{"formula": "Ga2Cu3Ni6Si", "sg": "P-3m1, No. 164", "xc": "r2SCAN meta-GGA", "shear modulus [GPa]": 86, "tensile modulus [GPa]": 224}
{"formula": "Zr4TiZnSb2", "sg": "I4/mcm", "xc": "r2SCAN meta-GGA", "shear modulus [GPa]": 63, "tensile modulus [GPa]": 162}
{"formula": "Sn4B2O11", "sg": "P-1, No. 2", "xc": "r2SCAN meta-GGA", "shear modulus [GPa]": 70, "tensile modulus [GPa]": 184}
{"formula": "Zr23ScN32", "sg": "Pm, No. 6", "xc": "r2SCAN meta-GGA", "shear modulus [GPa]": 95, "tensile modulus [GPa]": 247}
{"formula": "(H3O)NO3", "sg": "R3", "xc": "r2SCAN+rVV10", "shear modulus [GPa]": 10, "tensile modulus [GPa]": 26}
{"formula": "K2Sb4O11", "sg": "R-3c, No. 167", "xc": "r2SCAN meta-GGA", "shear modulus [GPa]": 68, "tensile modulus [GPa]": 179}
{"formula": "MoCd8Ag15Si8Te8Se24", "sg": "P1, No. 1", "xc": "r2SCAN+rVV10", "shear modulus [GPa]": 13, "tensile modulus [GPa]": 35}
{"formula": "Zn3Ir3Ni2", "sg": "P4/mmm, No. 123", "xc": "r2SCAN meta-GGA", "shear modulus [GPa]": 101, "tensile modulus [GPa]": 263}
{"formula": "Ru3TaC", "sg": "Pm-3m, No. 221", "xc": "r2SCAN meta-GGA", "shear modulus [GPa]": 159, "tensile modulus [GPa]": 407}
{"formula": "Al2OsFeTa2", "sg": "Cmcm, No. 63", "xc": "r2SCAN meta-GGA", "shear modulus [GPa]": 119, "tensile modulus [GPa]": 301}
{"formula": "ReAlO4", "sg": "P21/c, No. 14", "xc": "r2SCAN meta-GGA", "shear modulus [GPa]": 151, "tensile modulus [GPa]": 382}
{"formula": "AuAgPt2Ni", "sg": "Cmmm, No. 65", "xc": "r2SCAN+rVV10", "shear modulus [GPa]": 59, "tensile modulus [GPa]": 162}